Calculations on the reaction [C5H7O2]* + Mo(NtBu)2(NMe2)2 → NMe2* + [C5H7O2]Mo(NtBu)2(NMe2)* (Mo(NtBu)2(NMe2)2 = bis(tert-butylimido)bis(dimethylamido)molybdenum) at a full inhibitor layer of acetylacetone (enol) (bound by Hacac → C5H7O2* + ½ H2; 3.3 per nm²), less one molecule per cell, on Mo (110), bare (lateral cell area: 1.54 nm²) with r2SCAN+rVV10 (remark: not checked against measurements) yield a reaction energy (from the separated reactants to the adsorbed products) of -0.01 eV.
Calculations on the reaction Al(C2H5)2(Cp)* → Al(C2H5)2* + (Cp)* on Al-terminated γ-TiAl(110) with r2SCAN+rVV10//rev-vdW-DF2 (remark: the same calculation in rev-vdW-DF2 missed its lab check; no saddle was found on the path; the slab's lower magnetic state isn't used; a reactant or product has no intact minimum; further bonds break past the saddle) yield an energy of the proposed path's top above the adsorbed reactant of 0.27 eV and an energy of the proposed path's top relative to the gas-phase reactant of -1.04 eV.
Calculations on F₂ on F-terminated wurtzite ZnO(101̄0), 11.9 F per nm² (associative (non-dissociative) adsorption at 0.75 nm⁻²) with RPBE-D3//r2SCAN+rVV10 (remark: not checked against measurements; the surface is metastable, as it has a lower form; at best metastable, as a reacted form is lower in r2SCAN+rVV10) yield an adsorption energy (negative if bound) of -0.05 eV.
Calculations on the N–vacancy complex in Pd in Fm3̄m (exposed to N₂ gas at 1 bar, equilibrium vacancy population, compound formation suppressed) with PBEsol on rescaled r2SCAN geometries (remark: not checked against measurements; run without spin, though r2SCAN would give the crystal moments) yield a log10 of the solubility in N atoms per host atom (100 °C) of -32.8, a log10 of the solubility in N atoms per host atom (400 °C) of -19.8 and a log10 of the solubility in N atoms per host atom (800 °C) of -13.7.
Calculations on the reactant complex of the gas-phase reaction HfCp2Cl2 + cyclo[OSiH2OSiH2] → Hf(OSiH2OSiH2Cl)Cp2Cl (singlet; second reactant: a molecular model of a siloxane ring of two Si; surface modeled: silica) with ωB97X-D3(BJ) yield an entropy at 298 K and 1 bar relative to the separated reactants of -174.3 J/(mol K), a Cl-Si distance (additional bond between the two reactants) of 2.75 Å, a Cl-Si Mayer bond order (additional bond between the two reactants) of 0.26 and a total Hirshfeld charge on the first reactant's atoms of 0.10 e.
Calculations on N on O's site in amorphous In2O3 (at an O site originally bonded to In at 2.12 Å, In at 2.12 Å, In at 2.18 Å, In at 2.25 Å) with DD-PBE0 (remark: a learned potential made the glass; not checked against measurements, and a related check on crystals missed; one site in one model) yield a transition level below conduction band (+1/-1) of 0.92 eV and a transition level above valence band (+1/-1) of 1.75 eV.
Calculations on the aqueous cleavage of the Si-O bond of Si(OH)2F-OSi(OH)3 (a cluster model of SiO2) by HF with H3O⁺ (3 further explicit waters, etchant at 1 mol/L, its parts already together, associative path) with ωB97M-V/SMD//B3LYP-D4 (remark: this method missed its lab check; the change with temperature is unreliable) yield a Gibbs energy barrier at 80 °C (largest rise from the reactants or any minimum reached first) of 51.4 kJ/mol and a log10 of the Eyring rate per bond in s⁻¹ (80 °C, 1 mol/L of preassociated etchant) of 5.3.
Calculations on dissociative electron capture by Co(SiCl₃)(CO) in the gas phase giving Co(CO) + SiCl₃⁻ with r2SCAN-D4//ωB97X-D3(BJ) (remark: not checked against measurements) yield a thermochemical threshold energy at 0 K of 0.06 eV.
Calculations on the reaction C2H5S* + H2O → EtSH + OH* at a full inhibitor layer of ethanethiol (bound by EtSH → C2H5S* + ½ H2; 6.3 per nm²) on Ru (0001), bare (1.57 nm² supercell, gas pressure 10 Pa) with transition-state theory on optB88-vdW//r2SCAN+rVV10 (remark: r2SCAN+rVV10 missed its lab check on layers' densities and losses; no saddle was found) yield a log10 of the reaction probability per collision (250 °C) of -10.9.
Calculations on a boron dopant on a nitrogen site (B_{N}) in InN with r2SCAN with HSE06 band edges (remark: this method missed its lab check) yield a highest stable charge of 2 e and a lowest stable charge of 0.00 e.
Calculations on SnCl₄(ads) on clean W(110) (coverage 0.88 per nm², reacted: split into Sn (on W) and 4 × Cl (on W), 4 Sn-Cl bonds opened) with rev-vdW-DF2 (remark: the same calculation in r2SCAN+rVV10 missed its lab check) yield a reactive adsorption energy from the gas (negative if exothermic) of -7.68 eV.
With rev-vdW-DF2, we obtain for MoCl₅ on Mo₃Si(110) with Si termination and an I precoverage of 5.2 per nm² (simulation cell of 1.35 nm² in the surface plane) (remark: an adsorbed state may be short-lived) a shortest bond from adsorbate Cl to surface Si of 2.28 Å, a shortest bond from adsorbate Cl to surface Mo of 2.46 Å and a longest Mo-Cl bond length within the adsorbate of 2.48 Å.
Calculations on an oxygen divacancy (V_{O}–V_{O}) in ordered Hf₀.₅Zr₀.₅O₂ in Pc (alloy with ordered site occupancies, energetically preferred defect structure taken separately for each charge) with DFT-HSE06 (remark: its two charges lie on unlike sites or axes; not checked against measurements) yield a transition level above valence band (+2/+1) of 3.84 eV, a pressure coefficient of the transition level's height above the valence band (+2/+1) of -6 meV/GPa and a pressure coefficient of the transition level's depth below the conduction band (+2/+1) of 17 meV/GPa.
Calculations on an arsenic–hydrogen defect pair (As_{Si}–Hᵢ) in low quartz (SiO₂) (N↑ − N↓ equivalent to 0 μB at q = +2 and 1 μB at q = +1) with HISS + one-dimensional multiphonon theory with HSE06 coupling (remark: it has rearranged away from the named sites; one charge is never the lowest (negative U); the pair isn't bound at some charges; one vibration describes it poorly; the repulsion is overstated; such values missed their lab check badly, and real capture can be far faster) yield a direct multiphonon capture cross-section at 300 K (hole capture at charge +1) of 1.8e-24 cm².
Calculations on gaseous SiHMeCl2 (name: dichloro(methyl)silane) with ωB97M-V without VV10//ωB97X-D3(BJ) yield a dipole moment of 1.97 D.
Calculations on the reaction Si2H6(g) + H* → Si2H5* + H2(g) (exchange with a surface group; the molecule's Si atom gives one of its own H atoms to the leaving group, and takes the surface's) at a surface Ge atom on H-covered Ge(111) (1.25 nm² cell) with transition-state theory on r2SCAN+rVV10 (remark: not checked against measurements) yield a log10 of the rate of crossing the barrier in s⁻¹ (from the gas at 1 Torr, per free site, 300 °C) of -12.8, a log10 of the rate of crossing the barrier in s⁻¹ (from the gas at 1 Torr, per free site, 400 °C) of -10.2, a log10 of the rate of crossing the barrier in s⁻¹ (from the gas at 1 Torr, per free site, 500 °C) of -8.3, a log10 of the rate constant of crossing the barrier in s⁻¹ (from the adsorbed state, 300 °C) of -4.5 and a log10 of the rate constant of crossing the barrier in s⁻¹ (from the adsorbed state, 400 °C) of -1.8.